Simulation summary

Task: estimate the HSE06+D3 result for a sheet of Li2HfBr6 [P-31m] (2 layers).
Answer: ⟨dNN⟩ 2.629 angstrom, height difference Δz between the highest and lowest atoms 9.490 angstrom and avg. interlayer spacing 6.475 angstrom

Task: estimate the PET-OMat-S (machine-learned potential) result for Al1 Cu3 La2 Pd3 [P1].
Answer: atomic volume 18 Å³/atom

Q: What does DFT-HSE06 give for Cd4 S3 Te1(010) [Cm] (t_film = 6.4 Å)?
A: The ionisation energy is 6.3 eV.

Q: What does r²SCAN+SOC give for Au_Zn in Cu7 Zn1 [Fm-3m] (site fraction 1/4) (remark: doubtful)?
A: The substitution energy E_sub is 0.2 eV.

Q: What does DFT-r2SCAN give for C_O in corundum-type divanadium trioxide [R-3c] (site fraction 1/24)?
A: The density of electronic states g(E) within roughly 0.4 eV on either side of the Fermi level is 0.456 states/eV per atom, the spin polarization ratio near the Fermi energy is 97.50 %, the net spin magnetization integrated over the cell is 30 Bohr magnetons and the maximum spin magnetic moment on a single atom is 1.661 Bohr magnetons.

Task: estimate the r²SCAN+rVV10 result for Co_Ca in CaSnO3 (calcium metastannate) [R-3] (site fraction 1/8).
Answer: net spin magnetization integrated over the cell 3 Bohr magnetons and maximum spin magnetic moment on a single atom 2.638 Bohr magnetons

Q: What does HSE03 give for Al3 N4 Ti1 [I4/mmm]?
A: The density of electronic states g(E) within roughly 0.2 eV on either side of the Fermi level is 0.243 states/eV per atom.

Task: estimate the DFT-r2SCAN result for a neutral As-on-Ga antisite (site 1 of 3) in Ga3Al4P4As3 [R3m] (42-atom cell).
Answer: computed largest energy gap near the Fermi level 0.541 eV and computed energy gap between occupied and unoccupied states 0.541 eV

Task: estimate the CAM-B3LYP result for Te_S (5-fold site) in S3 Sn1 Sr1 [Cmcm] (site fraction 1/18).
Answer: computed largest energy gap near the Fermi level 3.323 eV and computed energy gap between occupied and unoccupied states 3.323 eV

Task: estimate the DFT-HSE06 result for the (010) surface of CdSiPAs [Cc] (12.2 Å film).
Answer: conduction band minimum below the vacuum level 4.1 eV

Task: estimate the N12 result for Pt substituting for Ir in MgScIrNi [F-43m] (1 in 8) (remark: doubtful: it includes the strain energy of another functional's geometry).
Answer: substitution energy E_sub -0.6 eV

Q: What does DFT-r2SCAN give for Zr6NiGe2 [P-62m]?
A: The a-axis length is 7.546 angstrom, the length of lattice vector c is 3.594 angstrom, the ρ is 7.038 g/cc, the ⟨dNN⟩ is 2.767 angstrom and the average distance between Zr and its 2 nearest neighbours is 2.755 angstrom.

Task: estimate the DFT-HSE06 result for Vac_Bi× in Au1 Bi1 O2 [C2/m] (32 atoms/cell).
Answer: computed largest energy gap near the Fermi level 1.449 eV and computed energy gap between occupied and unoccupied states 0.000 eV

Task: estimate the DFT-r2SCAN result for Sr3As2P [P-62m].
Answer: ΔHf -1.3 eV/atom

Task: estimate the DFT-PBEsol result for Rh_Hf× in Hf1 Mn1 Rh1 Ti1 [P4mm] (32 atoms/cell).
Answer: density of electronic states g(E) within roughly 0.4 eV on either side of the Fermi level 0.662 states/eV per atom

Task: estimate the DFT-r2SCAN result for a (110) film of CrRh4 (about 13 Å thick ({210} on the underlying cubic axes), with Cu for the outermost Rh).
Answer: WF 4.6 eV

Q: What does r²SCAN+rVV10 give for a neutral N interstitial in ZrFe12 [Immm] (26-atom cell)?
A: The density of electronic states g(E) within roughly 0.4 eV on either side of the Fermi level is 0.508 states/eV per atom, the spin polarization ratio near the Fermi energy is -31.63 %, the net spin magnetization integrated over the cell is 60.87 Bohr magnetons and the maximum spin magnetic moment on a single atom is 2.904 Bohr magnetons.

Q: What does mBEEF give for Vac_Sb× (next to 1 Al and 3 In) in Al1 As2 In3 Sb2 [P1] (32 atoms/cell)?
A: The net spin magnetization integrated over the cell is 0.999 Bohr magnetons and the maximum spin magnetic moment on a single atom is 0.199 Bohr magnetons.

Task: estimate the DFT-r2SCAN result for Ta substituting for Hf in Hf2Zr3Sb3 [P63/mcm] (1 in 8).
Answer: a-axis length 8.437 angstrom, length of lattice vector c 5.726 angstrom, avg. dopant–NN distance (8 neighbors) 2.929 angstrom and relative variation of the volume per atom -0.614 %

Q: What does DFT-r2SCAN give for Nb1 Pd1(110) [P4/mmm] (t_film = 5.9 Å)?
A: The density of electronic states g(E) within roughly 0.2 eV on either side of the Fermi level is 0.846 states/eV per atom.

Task: estimate the PBEsol+DMFT result for a neutral Ni-on-Pb antisite (7-fold site) in La4Ni3Pb4 [R3] (33-atom cell).
Answer: max. long-lived d moment (PM state) 0.105 Bohr magnetons and max. instantaneous d moment 1.016 Bohr magnetons

Task: estimate the PET-MAD-S 1.6 (machine-learned potential) result for BaSr3S2H4 [Cm].
Answer: ΔHf -1.4 eV/atom

Q: What does DFT-PBEsol give for Ni1 Sn1 Y1(10-10) [P-62m] (t_film = 18.7 Å)?
A: The WF is 3.4 eV.

Q: What does DFT-HSE06 give for Se_Sc in wolframite-type scandium orthotantalate (site fraction 1/4) (remark: doubtful)?
A: The computed largest energy gap near the Fermi level is 1.923 eV.

Task: estimate the DFT-r2SCAN result for the (010) surface of MgCdZn3Te5 [Cm] (4.4 Å film).
Answer: ionisation energy 5.7 eV

Task: estimate the DFT (LDA) result for Mg1 O3 V1(110) [Cmcm] (t_film = 18.6 Å).
Answer: ionisation energy 4.1 eV

Task: estimate the DFT-HSE06 result for As5 Ga2 In5 P2 [Cm].
Answer: computed largest energy gap near the Fermi level 0.438 eV and computed energy gap between occupied and unoccupied states 0.438 eV

Q: What does MVS give for SmNbO4 (samarium orthoniobate) [C2/c]?
A: The maximum spin magnetic moment on a single atom is 4.857 Bohr magnetons.

Q: What does DFT-HSE06 give for a film with its surfaces parallel to the (11-20) planes of In1 S1 Sc2 (~9 Å thick, indexed on the ordered crystal's axes, outermost S replaced by Te)?
A: The density of electronic states g(E) within roughly 0.2 eV on either side of the Fermi level is 0.515 states/eV per atom.

Task: estimate the MS1 result for C_i× in Fe1 Hf1 Mn1 Si2 [I-4m2] (25 atoms/cell).
Answer: density of electronic states g(E) within roughly 0.4 eV on either side of the Fermi level 0.484 states/eV per atom, spin polarization ratio near the Fermi energy -20.54 %, net spin magnetization integrated over the cell 18.58 Bohr magnetons and maximum spin magnetic moment on a single atom 2.563 Bohr magnetons

Task: estimate the r²SCAN+rVV10 result for Hf1 Mn2 P2(100) [I4/mmm] (t_film = 7.6 Å) (remark: doubtful: the run may have ended in a false, metastable or unconverged electronic or spin state).
Answer: density of electronic states g(E) within roughly 0.2 eV on either side of the Fermi level 0.616 states/eV per atom, spin polarization ratio near the Fermi energy 5.54 % and maximum spin magnetic moment on a single atom 3.462 Bohr magnetons

Q: What does rev-vdW-DF2 give for Tl2O (dithallium oxide) [R-3m] (remark: doubtful)?
A: The electron band mass is 0.16 m0.